DFT results

| compound | case | theory | shortest Ar–Ga separation, defect charge +2 [Å] | shortest Ar–Ga separation, defect charge 0 [Å] |
|---|---|---|---|---|
| zinc-blende GaP | Ar$_\text{i}$ | r2SCAN meta-GGA | 2.43 | 2.52 |